At the r2SCAN+U level, Bi11Co2O20 [P1] shows a first-neighbor distance r(Co–O) of 1.76 angstrom and a first-neighbor distance r(Bi–O) of 2.05 angstrom.